First-principles data

Within r2SCAN+U, triclinic LiV(SO<sub>4</sub>)<sub>2</sub> in P1, No. 1 is found to have an energy above hull (E<sub>hull</sub>) of 16 meV/atom and a ρ<sub>calc</sub> of 2.78 g/cm^3.
monoclinic RbBa<sub>2</sub>CrBr<sub>8</sub> in P2/m, No. 10 was studied in HSE06 hybrid DFT, where its size of the largest magnetic moment inside any chromium atomic sphere equals 2.92 Bohr magnetons.